As measured, bulk Mg1 O1 (magnesia, Fm-3m) has a band gap of 7.8 eV. Calculations on the Mg1 O1(001) surface (film thickness 4.2 Å) with HSEsol yield a computed minimum direct band gap of 4.724 eV.

Calculations on Mo2WFe3Ge2 (space group Pmm2) with GGA-PBE yield a mean W–neighbor distance (12 nearest neighbors) of 2.714 Å.

With revPBE, we obtain for an ultrathin sheet of S1 Se1 Ti1 (space group P3m1) (1-layer) a DOS near EF (about ±0.2 eV) of 0.254 states/eV per atom.

With GGA-PBE, we obtain for a neutral missing Ti atom (site 2 of 2) in O4 Si1 Ti1 (space group P2) (supercell of 36 atoms) a mean radial displacement of the defect's first coordination shell (positive outward) of -0.121 Å and a maximum atomic displacement in the host lattice of 0.441 Å.